compound, theory, remark, Mo-C bond length in the transition state (breaking bond) [Å], modulus of the imaginary harmonic frequency of the transition structure on a rigid slab [cm^-1], transition-state net Bader charge of the adsorbate [e], ΔE_ZPE‡ for the forward reaction [eV]
reaction Mo(Cp)* → Mo* + (Cp)* on Mo(111), rev-vdW-DF2, DFT didn't follow the whole path, 3.16, 109, -0.86, -0.12